low-density amorphous InGaZnO4 (5.53 g/cm³), In atom (bonded to 5 O at 2.03 to 2.50 Å), non-defective cell, melt-quench realization 6 / r2SCAN with semicore states (remark: such values missed their lab check, which had only other elements; a learned potential made the glass) / quadrupole coupling constant C_Q of ¹¹⁵In: 319 MHz